Simulation summary

compound & space group & case & functional & remark & result \\
\hline
PbZrF6 & Cmme & - & PBEsol & doubtful & m$_{e}$* 2.22 m_0 \\
Ga$_{2}$Mg$_{2}$O$_{2}$Se$_{3}$ & P$\bar{3}$m1 & - & rev-vdW-DF2 & - & second-order elastic constant C$_{44}$ 13.11 GPa; isotropic Poisson ratio (VRH) 0.301 \\
CSe$_{2}$ & Cmce & at 4 GPa & rVV10 & - & theoretical minimum direct band gap 1.105 eV \\
MnRh$_{2}$Y & P4/mmm & - & PBEsol & - & MCA energy density (+ easy axis, − easy plane) -0.612 MJ/m³; orbital magnetic moment μ$_{L}$ of the most magnetic species 0.018 μ_B; isotropic Poisson ratio (VRH) 0.333; longitudinal wave velocity of the polycrystalline aggregate 4.955 km s⁻¹; transverse sound velocity v$_{t}$ of the polycrystalline aggregate 2.480 km s⁻¹; θ$_{D}$ from elastic constants 326.7 K \\
ordered In$_{0.5}$Ga$_{0.5}$P$_{0.25}$Sb$_{0.75}$ & P3m1 & -2.4% biaxial strain in the (0001) plane, other dimensions held & HSE06 & - & theoretical bandgap energy 0.00 eV \\
Ag3NbS3Te & R3m & - & HSE12s & - & theoretical bandgap energy 2.27 eV \\
ordered Mg$_{0.2}$Cd$_{0.8}$Se$_{0.4}$Te$_{0.6}$ & R3m & - & TASK & - & theoretical bandgap energy 1.64 eV \\
InAu2Sb & P4/mmm & - & HSE03 & - & theoretical bandgap energy 0.00 eV \\
NNbO$_{2}$Pb & P4/mmm & - & PBEsol & - & atomic volume 13.2 Å³ per atom \\
AsC$_{2}$Hf$_{4}$Se & P$\bar{6}$m2 & -2.25% biaxial strain in the (0001) plane & r2SCAN & - & ε$_{⊥}$ (normal to the (0001) plane) 1.591 % \\
Li2CuTaSe2S2 & Fmm2 & - & GW (G0W0 from HSE06) & - & theoretical bandgap energy 2.29 eV \\
Ag$_{5}$BrF$_{4}$ & I4/m & - & PBEsol & - & DOS near E$_{F}$ (about ±0.2 eV) 0.194 states/eV per atom \\
GeTa4C4Sn & I-4 & - & revTPSS & doubtful: it includes the strain energy of another functional's geometry & E$_{f}$ 0.41 eV/atom \\
Al$_{2}$SSe$_{2}$ & I4$_{1}$md & at 2 GPa & PBEsol & - & atomic volume 25.1 Å³ per atom \\
AgCa$_{2}$Pd$_{3}$Sn$_{4}$ & P$\bar{4}$m2 & on the lattice of Ca2Pd3AgGa4 & r2SCAN & - & theoretical bandgap energy 0.00 eV \\
GeO$_{4}$Zn$_{2}$ & R$\bar{3}$ & -2% uniaxial strain along [0001] & r²SCAN+D3(BJ) & - & energy relative to the unstrained structure 2.790 meV per atom; longitudinal stress in uniaxial tension (+) or compression (−) -3.381 GPa \\